Relaxed structures from a DFT study of the gas-phase protolysis Ga(C2H5)3 + HBr → Ga(C2H5)2Br + C2H6

They can include metastable forms and fragments. Learned potentials proposed many of the starting structures.

A free molecule (1 Br, 4 C, 1 Ga and 10 H atoms, singlet), relaxed in ωB97X-D3(BJ):
16
pbc="F F F"
Ga 0.009 -0.034 0.149
Br 0.278 -0.517 2.394
C -0.486 1.823 -0.241
H 0.26 2.213 -0.957
H -1.435 1.793 -0.806
C -0.604 2.737 0.981
H -0.885 3.764 0.697
H -1.36 2.366 1.69
H 0.345 2.79 1.537
C 0.309 -1.549 -1.06
H 1.082 -1.236 -1.785
H -0.611 -1.672 -1.659
C 0.698 -2.861 -0.375
H 1.626 -2.753 0.206
H 0.852 -3.673 -1.105
H -0.077 -3.191 0.334
